{"formula": "FeCoS2", "sg": "Aem2", "case": "600 K", "xc": "r²SCAN+rVV10", "median speed (heat carriers along the best direction) [km/s]": 2.2, "median lifetime (heat carriers along the best direction) [ps]": 8.8}
{"formula": "Cr3InMn2Se8", "sg": "R-3m", "xc": "r²SCAN", "rms displacement along one axis at 0 K (Mn) [Å]": 0.048, "rms displacement along one axis at 0 K (In) [Å]": 0.041, "rms displacement along one axis at 0 K (Cr) [Å]": 0.043, "rms displacement along one axis at 0 K (Se) [Å]": 0.041}
{"formula": "Ag3AsS4", "sg": "P-43n", "xc": "HSE06 with spin–orbit coupling", "undoped conductivity over relaxation time (900 K) [×10¹⁸ per Ω m s]": 0.0020}
{"formula": "Ga2CuAsSe2", "sg": "I-4m2", "xc": "r²SCAN with spin–orbit coupling", "remark": "The undoped crystal's own electrons and holes change the coefficient by 10 μV/K or more up to 10¹⁸ per cm³ at 300 K, up to 10¹⁹ at 600 K and up to 10²⁰ at 900 K, and the second set's often at heavier doping and lower temperature too. Those values, of which some even have their sign reversed, hang on the gap, and on giving electrons and holes the same relaxation time. r2SCAN usually makes a gap too narrow. HSE06 gives these bands a gap of 0.82 eV", "undoped conductivity over relaxation time (300 K) [×10¹⁸ per Ω m s]": 0.049, "undoped conductivity over relaxation time (600 K) [×10¹⁸ per Ω m s]": 0.57, "undoped conductivity over relaxation time (900 K) [×10¹⁸ per Ω m s]": 1.6}
{"formula": "BeCd3S4", "sg": "I-42m", "xc": "r²SCAN", "mean longitudinal polar phonon [meV]": 39}
{"formula": "Ga2SbP", "sg": "I-42d", "xc": "r²SCAN", "remark": "without LO-TO splitting", "highest zone-center phonon [cm-1]": 355}
{"formula": "Ga2MgBa2P4", "sg": "C2/m", "xc": "HSE06 with spin–orbit coupling", "undoped Seebeck coefficient (600 K) [μV/K]": -154, "undoped Seebeck coefficient (900 K) [μV/K]": -102}
{"formula": "Rh5Sr2B4", "sg": "Fmmm", "xc": "r²SCAN", "rms displacement at 298 K (Sr, a) [Å]": 0.085, "rms displacement at 298 K (Sr, b) [Å]": 0.075, "rms displacement at 298 K (Sr, c) [Å]": 0.081, "rms displacement at 298 K (Rh, a) [Å]": 0.058, "rms displacement at 298 K (Rh, b) [Å]": 0.066, "rms displacement at 298 K (Rh, c) [Å]": 0.064}
{"formula": "Ti5Si4", "sg": "Pnma", "xc": "r²SCAN", "remark": "without LO-TO splitting", "highest zone-center phonon [cm-1]": 497}
{"formula": "Ba3SmInS6", "sg": "R-3c", "case": "at 600 K", "xc": "r²SCAN+rVV10", "lattice thermal conductivity [W/(m K)]": 1.1, "isotopically pure lattice thermal conductivity [W/(m K)]": 1.1, "lattice thermal conductivity in 100 nm grains [W/(m K)]": 0.88, "lattice thermal diffusivity [mm²/s]": 0.70, "isochoric heat capacity [MJ/(m³ K)]": 1.52, "heat capacity weighted anharmonic linewidth percent of frequency": 6.2}
{"formula": "ZnCs2Br4", "sg": "Pnma", "xc": "r²SCAN+rVV10", "mean on site force constant (Cs) [N/m]": 23, "mean on site force constant (Zn) [N/m]": 117, "mean on site force constant (Br) [N/m]": 54}
{"formula": "Y6SeO12", "sg": "R-3", "case": "600 K", "xc": "r²SCAN", "cubic forces at classical thermal displacements percent of harmonic": 18, "four phonon percent of heat carrying phonons scattering": 9, "tunnelling percent of conductivity": 20}